{"formula": "polar orthorhombic (Pca21) ZrO2 with Y on 6.25% of the cation sites, Sc on 6.25% of the cation sites and compensating vacancies on 3.12% of the O sites", "case": "stress-free, one quasi-random Zr28Y2Sc2O62 cell, uniform polarization reversal through the tetragonal structure", "xc": "r²SCAN+rVV10", "remark": "not checked against measurements; a more distorted form of the stress-free polar phase is lower; the tetragonal structure is distorted; the reversed state isn't stable", "barrier to reach the tetragonal phase [meV per formula unit]": 19.2}
{"formula": "Hf₀.₅Zr₀.₅O₂:Ba (Pca2₁, 6.25% cation-site substitution, 3.12% of O sites vacant for charge balance)", "case": "stress-free, one quasi-random Hf15Zr15Ba2O62 cell, uniform polarization reversal through the tetragonal structure", "xc": "HSE06 on r²SCAN+rVV10 geometries", "remark": "not checked against measurements; the tetragonal structure is distorted; the reversed state isn't stable", "barrier to reach the tetragonal phase [meV per formula unit]": 33.8}